{"compound": "Mg2PI", "space_group": "R-3m", "method": "r2SCAN+rVV10", "calculated band gap [eV]": 1.4}